{"formula": "reaction of TaCl5 with HI to form TaCl4I and HCl in the gas phase", "xc": "PW6B95-D3(BJ)//ωB97X-D3(BJ)", "remark": "the same calculation in ωB97M-V missed its lab check on transition metals' reaction enthalpies", "reaction enthalpy at 298 K [kJ/mol]": 10.4}
{"formula": "gas-phase reaction SnH3Me → SnH2 + CH4", "xc": "PBE0-D3(BJ)", "remark": "not checked against measurements", "reaction enthalpy at 298 K [kJ/mol]": 59.3, "reaction entropy at 298 K and 1 bar [J/(mol K)]": 132}
{"formula": "gas-phase reaction OCHNCO → HCO + NCO", "xc": "rev-vdW-DF2//PBE0-D3(BJ)", "remark": "not checked against measurements", "reaction enthalpy at 298 K [kJ/mol]": 394.6}
{"formula": "the gas-phase reaction Ru2Cl4(CO)6 → Ru2Cl4(CO)5 + CO", "xc": "ωB97M(2)//PBE0-D3(BJ)", "remark": "the same calculation in ωB97M-V missed its lab check", "reaction enthalpy at 298 K [kJ/mol]": 39.9}